We ran hybrid DFT (HSE06) on Sr3BiP [Pnma] and found that its calculated E_gap is 1.20 eV.
When C3H8NNaO6S [P2_1/c, monoclinic] is calculated with hybrid DFT (HSE06), the calculated E_gap is 7.01 eV.